DFT results

## Sr2LuNbO6 (P21/c, monoclinic)
hybrid DFT (HSE06) results
theoretical E_g (direct): 4.88 eV